SrIrIn2Ga2 [Pmma] / hybrid DFT (HSE06) (remark: doubtful: it includes the strain energy of another functional's geometry) / E_f: -0.57 eV per atom
ZrTi3C2Se2 [P3m1] / DFT (r2SCAN) / unit-cell edge length a: 3.323 Å / unit-cell edge length c: 11.87 Å
CsI2Br [Pnma] / hybrid DFT (HSE06) / calculated bandgap energy: 3.00 eV
Cu2CdHfS4 [Fmm2] / hybrid DFT (HSE06) / unit-cell edge length a: 7.969 Å / length of lattice vector b: 7.973 Å / unit-cell edge length c: 10.81 Å / volumetric mass density: 5.281 g cm⁻³ / mean nearest-neighbour distance: 2.381 Å / average distance between Hf and its 4 nearest neighbours: 2.396 Å
AgInSeSO8 [Cm] / DFT (PBEsol) / E_f: -1.05 eV per atom
Sr2Pd(100) surface [I4/mcm], 7.4 Å film / hybrid DFT (HSE06) / average DOS within approximately ±0.2 eV of the Fermi level: 0.393 states/eV per atom
θ-Al2Cu [I4/mcm], Sb substituting for Al, 6.25% Sb / DFT (PBEsol) / average DOS within approximately ±0.4 eV of the Fermi level: 0.302 states/eV per atom
AuGa, (10-10) slab, about 10 Å thick / DFT (LDA) / average DOS within approximately ±0.2 eV of the Fermi level: 0.429 states/eV per atom
HgZn2S3 [R3m] / Stillinger-Weber (force field) (remark: without LO-TO splitting) / maximum zone-center phonon frequency (no LO-TO splitting): 456 cm^-1
RuNiCuAl2(100) surface [I4mm], 5.9 Å film / DFT (r2SCAN) / mean nearest-neighbour distance: 2.443 Å / slab thickness between the outermost nuclei: 4.478 Å / shortest interatomic distance d_min: 2.360 Å
Ca4Pt3 [R-3m] / DFT (r2SCAN) / average DOS within approximately ±0.4 eV of the Fermi level: 0.339 states/eV per atom
GaAl2P2Sb(100) surface [I-4m2], 6.0 Å film / DFT (LDA) (remark: doubtful: it includes the strain energy of another functional's geometry) / surface formation energy: 0.90 J m⁻²
W2Ru3Ir3 [Pm], neutral missing iridium atom (v_Ir) (site 2 of 3), 32-atom cell, from the pure elements / PET-OMat-S (machine-learned potential) / E_form: 3.45 eV
B1 CaSe / hybrid DFT (HSE06) / V/N: 26.2 A^3/atom
PtCu2Al2(11-20) surface [P3m1], 8.1 Å film / BLYP / average DOS within approximately ±0.2 eV of the Fermi level: 0.428 states/eV per atom
Mg2ScSn [P4/mmm], neutral antisite scandium on the tin sublattice (Sc_Sn), 32-atom cell / vdW-DF3-opt2 / average DOS within approximately ±0.4 eV of the Fermi level: 0.580 states/eV per atom